DFT results

* MgZnO2:Hf (space group Pmc2₁) with Hf substituting 6.25% of Zn, [Hf_Zn] = 1.3×10²¹ cm⁻³, ordered alloy, periodic dopants in charge state q = 0, undoped lattice parameters from r2SCAN, w/o SOC: r²SCAN (remark: not checked against measurements) mean position above Ev of the Hf d level in the conduction band 6.18 eV, lower edge of the Hf d level in the conduction band relative to the VBM 5.69 eV, highest energy of the Hf d manifold in the CB relative to the VB edge 6.95 eV, fractional occupation of the Hf d level in the conduction band 0.0 %, proportion of the hafnium d level in the conduction band residing on hafnium 46 %